DFT results

With r2SCAN meta-GGA, we obtain for the (100) face of barium aluminum sulfide (BaAl₂S₄) [P4/nbm] (7.7 Å thick) a valence band maximum below the vacuum level of 6.54 eV.
Calculations on a (100)-oriented ZnCuMg₄ surface [I422] (16.4 Å thick) with r2SCAN+D3(BJ) (remark: doubtful) yield a near-Fermi-level density of states (DOS, window half-width ≈ 0.2 eV) of 0.397 states/eV per atom.
Calculations on a (100)-oriented VCdO₃ surface [Pnma] (7.1 Å thick) with DFT (PBEsol) yield a surface energy of 0.61 J/m².
With DSH, we obtain for a neutral V_O center (1-fold site) in C₂BiO₃ [C2/m] (36-atom simulation cell) a theoretical largest Eg near the Fermi energy of 3.923 eV and a theoretical electronic gap between occupied and empty levels of 3.923 eV.
Calculations on a Se_Te center in Sc₅SbTe₄ [I4/m] (1 out of 12) with r2SCAN+SOC yield a near-Fermi-level density of states (DOS, window half-width ≈ 0.4 eV) of 0.669 states/eV per atom.
With r2SCAN meta-GGA, we obtain for a neutral Li interstitial in CaCoTeO6 [P312] (27-atom cell) a maximum change in position of a host atom of 0.137 angstrom.
With DFT (PBEsol), we obtain for a neutral W vacancy (site 1 of 2) in TiNbW4N6 [Pmm2] (48-atom cell) a near-Fermi-level density of states (DOS, window half-width ≈ 0.4 eV) of 0.306 states/eV per atom.
Calculations on PdRb₂H₄ [P4₂/mnm] with HSE06 hybrid DFT yield a theoretical energy band gap of 4.32 eV.